[MS2] PbHfO3 in P4mm: reciprocal of the direction-averaged inverse hole effective mass = 0.545 m_0
[DFT-PBE] In3Ga3N4As2 in P3m1, biaxially strained by -1% in the (10-10) plane: c = 17.98 Å, mass per unit volume = 6.024 g/cm³, average nearest-neighbor distance ⟨dNN⟩ = 2.184 Å, shortest As–neighbor distance in the first coordination shell = 2.358 Å, first-shell As bond distance (max.) = 2.499 Å, strain perpendicular to the (10-10) plane = 0.785 %
[HSE06@PBE] K4CdP2 in R-3m: calculated minimum vertical band gap = 1.619 eV
[DFT-PBEsol] CuCoS2 in R-3m: mass per unit volume = 5.912 g/cm³, average nearest-neighbor distance ⟨dNN⟩ = 2.314 Å, lattice parameter a = 3.298 Å, c = 16.69 Å, avg. NN distance at the Cu site (6 neighbors) = 2.456 Å
[PET-OMAD-S (machine-learned potential)] ZrW3Si4 in Pmm2, uniaxial strain ε = -0.5% along [010]: volume = 15.5 Å³/atom
[PBE+U] CsFeV2O7 in P2/c: lattice parameter a = 8.989 Å, b = 5.019 Å, c = 7.037 Å, cell angle beta (conventional cell) = 100.3 °
[PET-OMat-S+D3(BJ) (machine-learned potential)] Ge3Si3P4As2, 2D slab, under an in-plane biaxial strain of +1%: E_strained − E_unstrained = 1.870 meV per atom, mean in-plane 2D stress (positive = tensile) = 0.933 N/m
[PBE+D3(BJ)] BiSbSeTe2 in R3m: polycrystalline shear modulus in the Voigt-Reuss-Hill approximation = 24.56 GPa, Young's modulus E in the Hill approximation = 60.90 GPa, elastic tensor component C11 = 82.84 GPa, elastic tensor component C12 = 20.02 GPa, elastic tensor component C13 = 26.37 GPa, elastic tensor component C33 = 48.27 GPa
[DFT (LDA)] TaW2N3 in P-6m2, biaxially strained by +2% in the (0001) plane: density of states within about 0.2 eV of the Fermi energy = 0.410 states/eV per atom, E_strained − E_unstrained = 16.84 meV per atom, average in-plane normal stress (+ tensile, − compressive) = 13.20 GPa
[HSE06@PBE] CdSn3O4, 2D slab, uniaxially strained in-plane by +1%, normal to a shortest lattice vector: calculated minimum vertical band gap = 2.645 eV
[DFT-PBEsol] LaFeO3 in Pm-3m, at 1.5 GPa: density of states within about 0.2 eV of the Fermi energy = 0.481 states/eV per atom, degree of spin polarisation around EF = -64.96 %, largest atomic spin magnetic moment = 2.379 μ_B [experimental value: LaFeO3 (Pnma) at ambient pressure: ordered moment = 4.6 μB (for Fe)]
[DFT-PBE] TaPtSi in F-43m: ΔEf = -0.33 eV/atom
[DFT-PBE] ordered Ge1.5Si1.5N4 in Cc: volume = 11.7 Å³/atom
[DFT-HSE06] ordered Mg0.5Cd0.5Cl2, 2D slab, uniaxially strained in-plane by +1%, normal to a shortest lattice vector: calculated minimum vertical band gap = 5.869 eV
[DFT-PBE] Sn2GeC in Pmm2: volume = 22.0 Å³/atom
[DFT-r2SCAN] CdCl2-type NiCl2 (remark: doubtful: it includes the strain energy of another functional's geometry): ΔEf = -1.05 eV/atom [experimental value: formation enthalpy = -305 kJ/mol (trigonal, 298 K)]
[DFT-PBE] HfWO5 in Pmn2_1, uniaxial strain ∥ [100]: -3.6%, transverse dimensions constant: calculated VBM–CBM gap = 1.02 eV
[EAM (force field)] PdAu7 in Fm-3m: incompressibility = 171 GPa
[DFT-HSE06] ordered CdSe0.5Te0.5 in P3m1, biaxially strained by -0.8% in the (0001) plane: calculated minimum vertical band gap = 1.127 eV
[DFT-PBEsol] WMoS2Te2, sheet, +3% biaxial strain in its plane: E_strained − E_unstrained = 21.55 meV per atom, mean in-plane 2D stress (positive = tensile) = 3.521 N/m
[SCAN] CrO in P4_2/mmc, biaxially strained by -1.6% in the (001) plane: largest atomic spin magnetic moment = 3.331 μ_B, E_strained − E_unstrained = 3.919 meV per atom, average in-plane normal stress (+ tensile, − compressive) = -3.136 GPa
[PET-OMAD-S (machine-learned potential)] MoPdGe in P4/nmm: volume = 15.4 Å³/atom
[DFT-PBEsol] ordered Mg0.5Zn0.5O in P4/mmm (remark: without LO-TO splitting): ω_max(Γ) = 497 cm⁻¹
[DFT-PBE] Li in Im-3m: density of states within about 0.2 eV of the Fermi energy = 0.483 states/eV per atom, Fermi velocity averaged over the Fermi surface = 8.329 10⁵ m/s, polycrystalline shear modulus in the Voigt-Reuss-Hill approximation = 4.46 GPa, Young's modulus E in the Hill approximation = 12.10 GPa, elastic tensor component C11 = 15.20 GPa, elastic tensor component C12 = 13.63 GPa [experimental value: shear modulus = 4.2 GPa (β (bcc, A2)), Young's modulus = 11.7 GPa (bcc), C11 = 13.42 GPa (bcc, single crystal, 298 K, adiabatic), C12 = 11.3 GPa (bcc, single crystal, 195 K, adiabatic)]